[r²SCAN+rVV10//rev-vdW-DF2] surface step CCHCHCHC* + O* → CCHCHCC* + OH* on the (10-15) face of ruthenium (remark: the same calculation in rev-vdW-DF2 missed its lab check): activation barrier from the separately adsorbed reactants = 1.94 eV
[B2GP-PLYP-D3(BJ)//ωB97X-D3(BJ)] the gas-phase dissociative ionization e⁻ + MoEtCl3 → MoCl3⁺ + C2H5 + 2 e⁻ (remark: not checked against measurements): thermochemical threshold energy at 0 K = 11.15 eV